Calculated properties

When the transition state of the gas-phase protolysis NbH3Cp2 + HI → NbH3CpI + CpH (step 2 of the 2-step singlet mechanism) is calculated with ωB97X-D3(BJ), the d(H–C) for the bond formed by the reaction is 1.12 Å and the Mayer bond order of the new H–C bond made by the reaction is 0.82. We ran ωB97X-D3(BJ) on the transition state of the gas-phase protolysis Ru(C2H5)Cp(CO)2 + HBr → RuCpBr(CO)2 + C2H6 (step 1 of the 2-step singlet mechanism) and found that its d(H–C) for the bond formed by the reaction is 1.42 Å and its Mayer bond order of the new H–C bond made by the reaction is 0.30. When the reactant complex of the gas-phase protolysis Ti(N(CH3)2)3Cp + CH3OH → Ti(N(CH3)2)3(CH3O) + CpH (singlet) is calculated with ωB97X-D3(BJ), the d(H–C) for the bond formed by the reaction is 2.85 Å and the Mayer bond order of the new H–C bond made by the reaction is 0.00. When the product complex of the gas-phase protolysis YCp3 + HCl → YCp2Cl + CpH (2S+1 = 1) is calculated with ωB97X-D3(BJ), the d(H–C) for the bond formed by the reaction is 1.11 Å and the Mayer bond order of the new H–C bond made by the reaction is 0.90.